Within DFT (LDA), a (001)-oriented surface of KAlS2 (C2/c, No. 15) (d_slab = 5.1 Å) (remark: doubtful: the cells may differ in a second way, such as a distortion that only some of them made, so their differences needn't come from the stated change) is found to have a calculated band gap of 2.80 eV.
The (11-20) surface of BaAuGe (P-6m2) (6.7 Å film) was studied in DFT (r2SCAN), where its surface energy equals 0.74 J/m2.